Calculated properties

trigonal Ga3In3AsSb5 (space group No. 156) | r2SCAN | lattice constant a 4.443 Å | c 21.81 Å
rhombohedral GaHgSbTe (space group No. 160), Se incorporated on the Te sublattice, 6.25% Se doping | r2SCAN | lattice constant a 4.445 Å | c 22.28 Å | mean dopant–neighbour distance over the 4 closest atoms 2.678 Å | relative change in mean atomic volume -0.493 %
Pd3Se2 (space group Cmcm) | r2SCAN | lattice constant a 3.596 Å | lattice parameter b 12.28 Å | c 7.807 Å | crystal density 9.197 g/cc | average nearest-neighbor distance ⟨dNN⟩ 2.569 Å | shortest interatomic distance 2.500 Å
Th3P4 (space group I-43d), Si substituting for P, 1 in 16 | r2SCAN | lattice constant a 8.683 Å | mean dopant–neighbour distance over the 9 closest atoms 3.090 Å | relative change in mean atomic volume 0.284 %